DFT results

PtPdNi₂Si₂(11-20) (space group P3m1), 3.9 Å thick film; DFT (LDA); work function Φ: 4.9 eV